orthorhombic Sb2S3, P at an interstitial site by r2SCAN+rVV10 → Bader charge on P for defect charge state q = +5 1.62 e, Bader charge on P for defect charge state q = +3 0.90 e, Bader charge on P for defect charge state q = +1 0.55 e, Bader charge on P for defect charge state q = -1 -0.07 e, Bader charge on P for defect charge state q = -3 -0.18 e
rock-salt PbSe (Fm-3m), P on Se's site by r2SCAN+rVV10 → Bader charge on P for defect charge state q = -1 -1.10 e